First-principles data

We ran r2SCAN+rVV10 with HSE06 band edges on V_Rb in Rb2Pd3Se4 (Fddd) and found that its number of unpaired electrons in the 0 charge state is 1 and its number of unpaired electrons in the -1 charge state is 0.00. When Sb_Sn in Ag2HgSnTe2S2 (C2) (growth conditions giving the lowest defect formation energy) is calculated with r2SCAN+rVV10 with HSE06 band edges, the midgap formation energy is 0.36 eV. When the (10-10) surface of DyCuPb (P63mc) (ending in half a plane of Dy over CuPb) is calculated with r²SCAN, the E_surf is 1.43 J/m^2. We ran HSE06 on Ta on Al's site in α-Al2O3 (R-3c) and found that its ε(−1/−2) − Ev is 7.74 eV and its Ec − ε(−1/−2) is 0.35 eV. When Al_Hf in ordered Hf0.5Ti0.5O2 (P2/c) is calculated with r2SCAN with HSE06 band edges (remark: further charges may be stable), the zero-phonon line for electron capture in charge state 0 is 3.95 eV, the reorganization energy for electron capture by the q = 0 defect is 1.21 eV, the average phonon energy for electron capture in charge state 0 is 57 meV, the lower-bound estimate of the Huang–Rhys parameter S for electron trapping in charge state 0 is 21.3, the classical barrier for electron capture by multiphonon emission at a center of charge 0 is 1.54 eV and the Eem (radiative e⁻ capture, initial charge 0) is 2.73 eV. We ran r²SCAN on neutral V_Ba in BaCu2O2 (I4_1/amd) (Ba-rich limit) and found that its energy of formation is 5.28 eV. When Li_Cd in ordered Mg0.25Hg0.5Cd0.25Te (I-42m) (growth conditions giving the lowest defect formation energy) is calculated with r2SCAN+rVV10 with HSE06 band edges, the midgap formation energy is 0.32 eV. We ran r2SCAN+rVV10 on a random alloy of Ti0.25Cd0.75S (P6_3mc) and found that its enthalpy of formation is -0.84 eV atom⁻¹.